First-principles data

PBEsol run on trigonal hafnium tantalum aluminum carbide (HfTaAlC) (space group #164) finished: mean density of states in a window of roughly ±0.2 eV centred on EF = 0.305 states/eV per atom
SevenNet-l3i5 (machine-learned potential) run on Cs2AuBiBr6 (space group P4/mmm) finished: C44 = 4.68 GPa